When As2SeS2 (P21/c) is calculated with r2SCAN+rVV10, the frequency-pressure slope of the highest phonon mode is 0.3 cm-1/GPa, the Grüneisen parameter γi of the highest-wavenumber mode is 0.01, the lowest mode Grüneisen constant from 50 cm-1 upwards is -0.23 and the K is 16 GPa.
We ran r2SCAN+rVV10 on CdGa4Sb4S (R3m) and found that its frequency-pressure slope of the highest phonon mode is 6.9 cm-1/GPa, its Grüneisen parameter γi of the highest-wavenumber mode is 1.17, its lowest mode Grüneisen constant from 50 cm-1 upwards is 0.99 and its K is 57 GPa.
We ran DFT-r2SCAN on Ca3SiO (Imma) and found that its frequency-pressure slope of the highest phonon mode is 9.9 cm-1/GPa, its Grüneisen parameter γi of the highest-wavenumber mode is 1.63, its lowest mode Grüneisen constant from 50 cm-1 upwards is -1.6 and its K is 65 GPa.
When Te2SO7 (Pmn21) is calculated with r2SCAN+rVV10, the frequency-pressure slope of the highest phonon mode is 0.6 cm-1/GPa, the Grüneisen parameter γi of the highest-wavenumber mode is 0.02, the lowest mode Grüneisen constant from 50 cm-1 upwards is -0.55 and the K is 38 GPa.